Simulation summary

crystal & case & functional & remark & quadrupole coupling C_Q of ⁷¹Ga [MHz] \\
\hline
InGaZnO4 (amorphous, low density, 5.53 g/cm³) & Ga atom (bonded to 4 O; 3.97 Å from the defect) at interstitial H (charge -1; as H on metal; nearest metals Zn at 1.7 Å, Zn at 1.7 Å, Ga at 3.3 Å, Zn at 3.5 Å and In at 3.7 Å) & HSE06 on r²SCAN geometries & such values missed their lab check; a learned potential made the glass; usually not the lowest form at this charge & -15.9 \\